Q: What does hybrid DFT (HSE06) give for Zr2WSn (F-43m)?
A: The calculated Eg is 0.07 eV.

Task: estimate the hybrid DFT (HSE06) result for K4OBr2 (I4/mmm).
Answer: calculated Eg 2.20 eV

Task: estimate the DD-r2SCANH with spin-orbit coupling result for KSrCeBiO6 (F-43m).
Answer: calculated Eg 4.29 eV

Task: estimate the hybrid DFT (HSE06) result for epsilon-FeO(OH).
Answer: calculated Eg 3.27 eV

Measurements on Hg3Se2Cl2 (I213) find a band gap of 3.2 eV.
Q: What does hybrid DFT (HSE06) give for cubic Hg3Se2Cl2 (I213, #199)?
A: The calculated Eg is 2.91 eV.

Task: estimate the hybrid DFT (HSE06) result for orthorhombic cesium lutetium cadmium sulfide (CsLuCdS3) (Cmcm, #63).
Answer: calculated Eg 3.76 eV

Q: What does r2SCAN+D4 give for triclinic P2NH3I4 (P1, #1)?
A: The calculated Eg is 1.29 eV.

Task: estimate the hybrid DFT (HSE06) result for monoclinic lithium strontium arsenide (Li2SrAs2) (P21/m, #11).
Answer: calculated Eg 0.00 eV

Task: estimate the DFT (r2SCAN) result for monoclinic CaCdSi2O6 (C2/c, #15).
Answer: calculated Eg 4.28 eV

Task: estimate the r2SCANh result for hexagonal LiBeB3N4 (P-6m2, #187).
Answer: calculated Eg 4.23 eV

Task: estimate the hybrid DFT (HSE06) result for monoclinic Li4CuO2F3 (C2/m, #12).
Answer: calculated Eg 2.83 eV

Q: What does DFT (r2SCAN) give for tetragonal Cr2SiO5 (I41/amd, #141)?
A: The calculated Eg is 2.68 eV.

Q: What does GW (G₀W₀@HSE06) give for orthorhombic potassium barium lanthanum sulfide (KBa2LaS4) (Cmmm, #65) (start: HSE06)?
A: The calculated Eg is 4.13 eV.

Q: What does HSE06+D3 give for Pd2TeS6 (P-1)?
A: The calculated Eg is 0.74 eV.

Task: estimate the hybrid DFT (HSE06) result for hexagonal rubidium magnesium fluoride (RbMgF3) (P63/mmc, #194).
Answer: calculated Eg 9.07 eV

Task: estimate the r2SCAN+rVV10 result for trigonal K3Sb2Cl9 (P321, #150).
Answer: calculated Eg 2.57 eV

Task: estimate the r2SCAN+rVV10 result for Ag2S4O13 (C2).
Answer: calculated Eg 3.55 eV

Task: estimate the hybrid DFT (HSE06) result for tetragonal cesium magnesium hydride (Cs3MgH5) (I4/mcm, #140).
Answer: calculated Eg 3.54 eV

Task: estimate the hybrid DFT (HSE06) result for TmBS3 (P63/m) (remark: 4f levels left out).
Answer: calculated Eg 3.05 eV

Task: estimate the hybrid DFT (HSE06) result for orthorhombic strontium titanium oxide (SrTi2O5) (Pmmn, #59).
Answer: calculated Eg 4.87 eV

Q: What does hybrid DFT (HSE06) give for sederholmite (NiSe)?
A: The calculated Eg is 1.16 eV.

Q: What does hybrid DFT (HSE06) give for triclinic thallium silver fluoride (TlAgF6) (P-1, #2)?
A: The calculated Eg is 2.81 eV.

Task: estimate the r2SCAN+rVV10 result for trigonal Sn2C8(P2O7) (P-3, #147).
Answer: calculated Eg 0.00 eV

Q: What does hybrid DFT (HSE06) give for tetragonal sodium gallium hydride (Na2GaH5) (I-42d, #122)?
A: The calculated Eg is 4.57 eV.